Calculated properties

We ran r2SCAN meta-GGA on monoclinic lithium tetrafluoroaurate (LiAuF4) in P21/c and found that its density is 6.36 g/cm³ and its cohesive energy is 3.33 eV/atom.